First-principles data

Q: What does PBEsol + Landauer transport give for Ru on the Si sublattice at the (011) twin in C54 TiSi2 (0.88 at./nm² of solute, a < b < c) (remark: the same calculation in r2SCAN missed its lab check on pure metals' clean boundaries; may not be converged)?
A: The specific resistance added to the clean boundary's is 0.34 fΩ m², the specific resistance is 1.12 fΩ m², the mean electron reflection probability is 40.7 % and the Landauer conductance per area is 0.3626 ×10¹⁵ S/m².

Q: What does r²SCAN give for H_O in W(001)/o-Hf0.5Zr0.5O2/W(001) (1.9 angstrom from the electrode's outer atomic plane at interface no. 1, bonding partners 2 Hf and 1 W, 7.5×10¹³ per square centimetre) (remark: one site in one model; not checked against measurements)?
A: The formation energy at the electrode's Fermi level (against H2 molecules and O2 molecules) is 4.47 eV.